DFT results

compound  system  theory  d(Ge–Si) at the TS (bond formed) [Å]  d(Cl–Si) at the TS (bond formed) [Å]  TS bond length of the Ge–Cl bond that is cleaved [Å]  lower bound on the imaginary frequency of the transition state [1/cm]
stepped Si(001)-(2×1) with rebonded SB steps, H-terminated except at the reaction site  reaction GeCl4(g) → GeCl3* + Cl* (dissociative adsorption) at two neighbouring rebonded atoms at a step's foot (bare Si and bare Si), 4.73 nm² surface cell  r²SCAN+rVV10  3.10  3.53  2.15  42